Calculated properties

compound; space group; functional; remark; result
MnGa4; Im-3m; BEEF-vdW; in its own antiferromagnetic order; net magnetization 0.0 μB/atom
Cs2SnP2Se6; P2_1/c; vdW-DF2; -; heat of formation -0.6 eV/atom